Computed values

[r2SCAN meta-GGA] B2 LiMg in Pm-3m: bulk modulus = 27 GPa
[DFT-LDA] ordered SrBiO2Br0.5Cl0.5 in Amm2: bulk modulus = 50 GPa